First-principles data

compound	case	theory	remark	result
gas-phase abstraction Ru(C6H6)(chd) + H → Ru(cyclo[CH2CHCHCHCHCH])(C6H6) + H2	chd: 1,3-cyclohexadiene	PBE0-D3(BJ)//ωB97X-D3(BJ)	the same calculation in ωB97M-V missed its lab check on activation energies	doublet TS enthalpy relative to isolated reactants (T = 298 K) -0.4 kJ mol⁻¹
gas-phase reaction ZnHPh → Zn + C6H6	-	ωB97M(2)//PBE0-D3(BJ)	not checked against measurements	enthalpy of activation at 298 K (one step) 352.6 kJ mol⁻¹
gas-phase reaction MoOBr3 + NH3 → MoOBr2(NH2) + HBr	-	CCSD(T)//PBE0-D3(BJ)	not checked against measurements; the barrier from the reactants' complex may be much higher	ΔH‡ (298 K), one step, relative to separated reactants 47.9 kJ mol⁻¹
the gas-phase reaction Ir(acac)3 + H2 → IrH(acac)2 + Hacac	acac: acetylacetonato	ωB97M(2)//PBE0-D3(BJ)	not checked against measurements; oxidative addition wasn't searched	ΔH‡ (298 K), one step, relative to separated reactants 177.3 kJ mol⁻¹
the gas-phase reaction PH2(OMe) → PH3 + HCHO	-	r2SCAN-D4//PBE0-D3(BJ)	not checked against measurements	enthalpy of activation at 298 K (one step) 285.0 kJ mol⁻¹
gas-phase ligand-exchange reaction B(CH3)3 + SiH2Cl2 → BCl(CH3)2 + SiH2ClCH3	-	PBE0-D3(BJ)//ωB97X-D3(BJ)	not checked against measurements	enthalpy of activation at 298 K (singlet pathway, from separated reactants) 148.8 kJ mol⁻¹
gas-phase reaction Al(NMe2)3 + H2S → Al(NMe2)2(SH) + HNMe2	-	PBE0-D3(BJ)	not checked against measurements; the reactants first form a complex; the barrier from the reactants' complex may be much higher	ΔH‡ (298 K), one step, relative to separated reactants -24.2 kJ mol⁻¹; entropy of activation at 298 K and 1 bar (elementary step, from separated reactants) -142 J/(mol K)
the gas-phase reaction Si(vinyl)(NMe2)3 → SiH(NMe2)3 + C2H2	-	PBE0-D3(BJ)	not checked against measurements	enthalpy of activation at 298 K (one step) 362.0 kJ mol⁻¹; activation entropy ΔS‡ at T = 298 K and p = 1 bar for a single step 6 J/(mol K)
gas-phase reaction cyclo[CH(SiI3)CHCHCHCH] → cyclo[CHCHCHCHCHI] + SiI2	-	ωB97M-V//PBE0-D3(BJ)	this method missed its lab check on main-group barriers; the saddle lies below the separated products	activation enthalpy at 298 K (one step) 262.8 kJ mol⁻¹
gas-phase conversion of SiH2Cl2 to SiH2ClOCH(CH3)2 via protonolysis by CH3CH(CH3)OH with release of HCl	-	PBE0-D3(BJ)//ωB97X-D3(BJ)	the same calculation in ωB97M-V missed its lab check on activation energies	enthalpy of activation at 298 K (singlet pathway, from separated reactants) 21.0 kJ mol⁻¹
gas-phase CH3CH2I activation by Rh(CH2CHCH2)(CO) through oxidative addition to yield Rh(CH2CHCH2)(C2H5)I(CO)	-	r2SCAN-D4//ωB97X-D3(BJ)	the same calculation in ωB97M-V missed its lab check on activation energies; backside and radical paths weren't searched	enthalpy of activation at 298 K (singlet pathway, from separated reactants) -56.1 kJ mol⁻¹
gas-phase reaction SiMe3(OEt) + HF → SiMe3F + EtOH	-	PBE0-D3(BJ)	not checked against measurements; the barrier from the reactants' complex may be much higher	ΔH‡ (298 K), one step, relative to separated reactants 66.3 kJ mol⁻¹; entropy of activation at 298 K and 1 bar (elementary step, from separated reactants) -151 J/(mol K)
gas-phase reaction Al(iPr-amd)(CH3)2 → Al(CH3CH(CH3)NC(CH2)NCH(CH3)CH3)(CH3) + CH4	iPr-amd: N,N'-diisopropylacetamidinate	ωB97M(2)//PBE0-D3(BJ)	the same calculation in ωB97M-V missed its lab check on main-group barriers	activation enthalpy at 298 K (one step) 257.5 kJ mol⁻¹
gas-phase reaction cyclo[C(CH2CH3)(SiH3)CHCHCHCH] → cyclo[CH(CH2CH3)CHCHCHCH] + SiH2	-	RPBE//PBE0-D3(BJ)	the same calculation in ωB97M-V missed its lab check on main-group barriers	activation enthalpy at 298 K (one step) 239.9 kJ mol⁻¹
gas-phase reaction Al(CH2CHCH2)(CH3)2 → AlH(CH3)2 + CH2CCH2	-	CCSD(T)//PBE0-D3(BJ)	the same calculation in ωB97M-V missed its lab check on main-group barriers; a bond opens before this saddle, over an unknown barrier	activation enthalpy at 298 K (one step) 184.9 kJ mol⁻¹
gas-phase reaction AsEt3 + NH3 → AsEt2(NH2) + C2H6	-	PBE0-D3(BJ)	not checked against measurements; the barrier from the reactants' complex may be much higher	ΔH‡ (298 K), one step, relative to separated reactants 245.9 kJ mol⁻¹; entropy of activation at 298 K and 1 bar (elementary step, from separated reactants) -151 J/(mol K)